Computed values

1. Ru(PF₂)(PF₃)₂(a) → Ru(PF₂)(PF₃)(a) + PF₃(a) on the ruthenium (0001) surface: harmonic transition-state theory on rev-vdW-DF2 (remark: this method missed its lab check on barriers; an earlier saddle may be higher) log10 of the forward rate constant in s⁻¹ (200 °C) 8.9, log10 of the forward rate constant in s⁻¹ (300 °C) 9.5, log10 of the forward rate constant in s⁻¹ (400 °C) 10.0, log10 of the backward rate constant in s⁻¹ (300 °C, per site at unit coverages) 7.3
2. detachment of the CCHCHCHCH ring from Ir(cyclo[CCHCHCHCH])(CH₂CHCHCH₂)* on Ir(211), with the ring and Ir(CH₂CHCHCH₂) both remaining adsorbed: harmonic transition-state theory on RPBE//rev-vdW-DF2 log10 of the forward rate constant in s⁻¹ (200 °C) 0.7, log10 of the forward rate constant in s⁻¹ (300 °C) 3.0, log10 of the forward rate constant in s⁻¹ (400 °C) 4.6, log10 of the backward rate constant in s⁻¹ (300 °C, per site at unit coverages) 5.9
3. reaction Rh(acac)(CO)2* → Rh(CO)2* + acac* on Rh(111) precovered with 5.7 NH per nm², 1.57 nm² cell, acac: acetylacetonate: harmonic transition-state theory on RPBE//rev-vdW-DF2 (remark: DFT didn't follow the whole path; may be too fast, as any rise to the separated fragments isn't counted) log10 of the forward rate constant in s⁻¹ (200 °C) -11.8, log10 of the forward rate constant in s⁻¹ (300 °C) -7.5, log10 of the forward rate constant in s⁻¹ (400 °C) -4.4, log10 of the reaction probability per collision from the gas (300 °C, if the layer doesn't block it) -25.1
4. N₂H₄* + Cl* → NH₂NH* + HCl* over Mo(110) at an Cl precoverage of 8.9 per nm², cell cross-section 1.12 nm^2: harmonic transition-state theory on rev-vdW-DF2 (remark: this method missed its lab check on clean surfaces' barriers; the layer rearranges into a higher form than its reference, and a lower one may exist; the barrier may be too high, as the path starts above the reactants' lowest state) log10 of the forward rate constant in s⁻¹ (200 °C, per site at unit coverages) 7.2, log10 of the forward rate constant in s⁻¹ (300 °C, per site at unit coverages) 8.5, log10 of the forward rate constant in s⁻¹ (400 °C, per site at unit coverages) 9.4, log10 of the backward rate constant in s⁻¹ (300 °C, per site at unit coverages) 6.2
5. HCO(a) → CH(a) + O(a) on Al₃Sc(111)-Al/Sc: harmonic transition-state theory on RPBE//rev-vdW-DF2 log10 of the forward rate constant in s⁻¹ (200 °C) 10.4, log10 of the forward rate constant in s⁻¹ (300 °C) 10.9, log10 of the forward rate constant in s⁻¹ (400 °C) 11.3, log10 of the backward rate constant in s⁻¹ (300 °C, per site at unit coverages) -4.5
6. the reaction Ta(NH)I2* → Ta(NH)I* + I* on N-terminated ε-TaN(10-11): harmonic transition-state theory on r2SCAN+rVV10//rev-vdW-DF2 (remark: the same calculation in rev-vdW-DF2 missed its lab check on barriers) log10 of the forward rate constant in s⁻¹ (200 °C) 9.2, log10 of the forward rate constant in s⁻¹ (300 °C) 9.7, log10 of the forward rate constant in s⁻¹ (400 °C) 10.1, log10 of the backward rate constant in s⁻¹ (300 °C, per site at unit coverages) 8.9